Relaxed structures from a DFT study of a regular Si-O bond near the interface of SiO2 on the polar faces of GaN

They can include metastable forms and reference structures, such as a clean host or a free molecule. Learned potentials proposed many of the starting structures, and made any amorphous part.

A reaction's end (Ga79H9N76O73Si33), relaxed in HSE06:
270
Lattice="11.4786 0 0 -0.4415 11.4701 0 0.483 -0.349 25.1699" pbc="T T T"
N 2.327 8.867 0.439
N 8.481 7.223 0.514
N 4.623 11.138 0.611
N 9.41 4.202 0.703
N 6.276 4.899 0.744
N 3.253 5.752 0.717
N 0.145 6.496 0.728
N 5.436 8.036 0.692
N 10.737 9.583 0.83
N 1.918 0.478 0.855
N 10.342 1.207 0.909
N 7.229 1.945 0.9
N 1.04 3.487 0.854
N 7.748 10.377 0.856
N 4.145 2.74 0.967
Ga 4.099 9.372 1.219
Ga 8.042 5.45 1.268
Ga 1.909 7.081 1.266
Ga 10.282 7.755 1.259
Ga 7.226 8.57 1.33
Ga 1.056 10.106 1.322
Ga 6.787 0.136 1.395
Ga 3.748 0.903 1.357
Ga 9.008 2.452 1.441
Ga 2.796 4.013 1.435
Ga 11.151 4.755 1.371
Ga 5.029 6.223 1.369
Ga 0.592 1.722 1.501
Ga 5.914 3.206 1.526
Ga 9.485 10.909 1.498
N 1.936 7.066 3.243
N 10.286 7.795 3.245
N 4.13 9.336 3.216
N 3.717 0.907 3.331
N 11.182 4.74 3.326
N 8.1 5.511 3.257
N 5.029 6.274 3.307
N 7.23 8.555 3.28
N 1.057 10.087 3.28
N 6.795 0.14 3.352
N 0.619 1.696 3.418
N 8.993 2.455 3.389
N 5.915 3.208 3.437
N 2.806 3.996 3.366
N 9.457 10.865 3.418
Ga 3.257 5.792 3.937
Ga 0.158 6.542 3.897
Ga 8.545 7.276 3.938
Ga 5.455 8.068 3.917
Ga 2.388 8.834 3.923
Ga 1.948 0.396 3.961
Ga 10.327 1.188 4.029
Ga 7.238 1.92 4.018
Ga 4.129 2.698 3.991
Ga 1.039 3.49 3.995
Ga 9.411 4.253 3.972
Ga 6.358 5.015 3.979
Ga 10.778 9.56 3.95
Ga 7.679 10.332 3.976
Ga 4.586 11.096 3.956
N 1.941 0.398 5.91
N 4.14 2.71 5.934
N 1.047 3.477 5.925
N 9.415 4.247 5.923
N 6.359 5.016 5.925
N 3.282 5.787 5.878
N 0.174 6.542 5.865
N 8.553 7.285 5.901
N 5.481 8.065 5.886
N 2.401 8.842 5.88
N 10.79 9.575 5.902
N 7.693 10.335 5.931
N 4.601 11.102 5.915
N 10.337 1.176 5.97
N 7.24 1.93 5.955
Ga 3.704 0.91 6.526
Ga 2.812 4.013 6.522
Ga 11.194 4.752 6.515
Ga 1.954 7.054 6.491
Ga 10.318 7.805 6.532
Ga 6.813 0.142 6.562
Ga 0.639 1.685 6.57
Ga 9.005 2.453 6.574
Ga 5.919 3.229 6.551
Ga 8.106 5.518 6.599
Ga 5.039 6.288 6.559
Ga 7.241 8.56 6.568
Ga 4.165 9.322 6.557
Ga 1.066 10.093 6.559
Ga 9.467 10.844 6.566
N 2.805 4.033 8.45
N 11.189 4.742 8.449
N 1.982 7.057 8.419
N 6.833 0.147 8.514
N 3.709 0.92 8.463
N 0.665 1.685 8.523
N 9.011 2.435 8.516
N 5.924 3.235 8.499
N 5.06 6.286 8.52
N 10.313 7.809 8.483
N 7.26 8.566 8.535
N 4.191 9.319 8.528
N 1.076 10.095 8.525
N 9.495 10.837 8.521
N 8.097 5.51 8.57
Ga 4.118 2.74 9.027
Ga 0.211 6.537 8.991
Ga 10.366 1.169 9.128
Ga 7.234 1.948 9.142
Ga 1.055 3.505 9.114
Ga 9.443 4.219 9.142
Ga 3.282 5.791 9.143
Ga 2.398 8.807 9.119
Ga 4.604 11.147 9.078
Ga 1.98 0.402 9.188
Ga 6.322 4.993 9.239
Ga 8.569 7.292 9.2
Ga 5.524 8.035 9.199
Ga 10.806 9.555 9.191
Ga 7.731 10.35 9.173
N 4.063 2.775 10.909
N 0.272 6.547 10.862
N 4.595 11.172 11.031
N 10.407 1.161 11.054
N 7.204 1.95 11.099
N 1.018 3.55 11.064
N 9.433 4.186 11.089
N 3.306 5.807 11.06
N 2.457 8.809 11.074
N 7.79 10.374 11.121
N 2.027 0.398 11.184
N 8.565 7.277 11.19
N 5.549 8.063 11.231
N 10.85 9.491 11.2
N 6.27 4.967 11.259
Ga 4.21 9.375 11.445
Ga 11.181 4.863 11.591
Ga 10.407 7.619 11.641
Ga 6.835 0.151 11.694
Ga 3.805 1.052 11.675
Ga 0.676 1.752 11.682
Ga 9.021 2.385 11.702
Ga 5.782 3.12 11.705
Ga 2.801 4.045 11.719
Ga 9.574 10.864 11.737
Ga 8.083 5.442 11.761
Ga 1.96 7.014 11.753
Ga 1.165 10.044 11.828
Ga 7.321 8.632 11.903
Ga 4.96 6.288 11.964
O 10.677 6.009 13.082
O 4.877 2.032 13.178
H 2.784 3.971 13.252
H 1.733 6.9 13.261
O 8.861 1.846 13.434
O 5.976 11.094 13.356
O 0.71 1.654 13.486
O 8.216 5.269 13.55
O 1.3 9.683 13.616
H 11.474 0.004 13.698
O 7.457 8.967 13.714
N 10.072 11.108 13.66
O 4.699 6.405 13.791
H 1.263 2.247 13.995
Si 9.627 5.547 14.248
H 10.061 10.237 14.184
Si 6.823 10.275 14.444
Si 9.483 0.846 14.498
Si 4.886 2.373 14.786
O 5.993 3.572 14.907
Si 2.2 9.441 14.923
O 10.123 4.217 15.002
O 3.018 8.046 14.97
O 3.289 10.648 14.973
Si 3.816 6.642 15.124
O 7.973 11.257 15.077
O 3.426 2.868 15.293
O 2.718 5.426 15.313
O 9.573 6.786 15.296
O 10.322 1.633 15.631
O 5.318 1.108 15.686
O 5.765 10.028 15.653
O 0.91 3.375 15.764
Si 2.42 3.965 15.944
Si 10.795 3.149 16.002
O 7.293 5.787 16.017
Si 4.517 11.016 15.964
Si 6.705 4.266 16.187
O 1.304 9.53 16.251
Si 8.443 6.877 16.438
O 4.672 6.721 16.544
O 7.836 3.26 16.738
O 8.075 8.447 16.675
O 10.326 9.858 16.865
O 5.553 4.402 17.319
O 10.269 3.351 17.541
O 2.6 4.061 17.521
Si 0.331 9.573 17.507
Si 8.861 9.593 17.522
O 4.076 10.805 17.498
O 7.918 10.882 17.736
Si 5.182 5.89 17.863
O 9.025 6.397 17.868
Si 8.734 3.165 18.092
O 0.403 8.153 18.298
O 0.768 10.78 18.514
O 6.517 6.393 18.688
O 8.484 1.763 18.839
Si 2.664 4.826 18.924
O 3.99 5.763 18.942
Si 4.752 -0.18 19.022
Si 7.879 0.277 19.029
O 9.263 9.157 19.03
O 8.25 4.317 19.134
O 1.372 5.775 19.142
Si 8.045 5.927 19.075
O 6.291 0.27 19.169
O 3.875 1.16 19.268
Si 0.906 7.267 19.563
O 2.76 3.626 19.982
O 3.908 10.047 20
Si 1.082 -0.182 20.06
O 2.201 7.992 20.197
O 1.566 1.339 20.329
Si 3.029 2.074 20.31
Si 9.324 10.079 20.371
O 8.029 11.037 20.367
O 8.528 6.596 20.454
O 10.575 11.091 20.47
O 11.162 7.101 20.63
Si 2.772 9.325 20.914
O 1.54 10.365 21.025
Si 9.706 7.338 21.285
O 9.414 8.922 21.477
O 3.915 2.171 21.656
O 5.354 0.055 22.341
O 3.205 8.891 22.421
Si 4.826 1.493 22.791
O 9.629 6.747 22.811
O 5.718 8.979 23.415
O 6.039 2.27 23.538
O 4.953 4.518 23.491
O 11.075 4.618 23.541
O 1.124 7.661 23.541
O 9.82 2.246 23.618
O 8.385 4.416 23.643
O 2.356 5.061 23.567
O 1.145 1.183 23.742
O 6.98 6.579 23.663
O 7.81 -0.239 23.816
O 4.284 6.94 23.817
Si 2.31 8.699 23.781
Ga 5.622 10.723 23.781
O 9.927 10.659 23.835
Ga 0.789 5.905 23.939
O 8.32 8.647 23.851
O 1.704 10.213 23.872
O 3.717 1.06 23.959
Si 9.817 3.782 24.05
Ga 6.622 4.019 23.959
Si 8.532 7.062 23.951
Ga 10.879 0.899 24.107
Si 3.803 5.405 24.093
Si 5.749 7.581 24.095
Si 2.343 0.288 24.27
Si 8.465 10.18 24.26
H 7.689 1.558 25.046
H 1.531 3.084 25.003
H 11.164 9.353 24.985
H 4.708 2.404 25.123
